{"compound": "NiSn3(PO4)4", "space_group": "Pm", "method": "r2SCAN+U", "hole mass (along b) [m_e]": 0.76, "hole mass (at 3° from a) [m_e]": 6.5}
{"compound": "CaSeO3", "space_group": "#62", "method": "r²SCAN", "hole mass (along a) [m_e]": 1.1, "hole mass (along c) [m_e]": 1.9, "hole mass (along b) [m_e]": 6.1}
{"compound": "Co2SrF6", "space_group": "#162", "method": "r2SCAN+U", "hole mass (in the ab plane) [m_e]": 15}
{"compound": "InGeF7", "space_group": "P21", "method": "r²SCAN", "hole mass (along b) [m_e]": 5.2, "hole mass (at 4° from a) [m_e]": 12}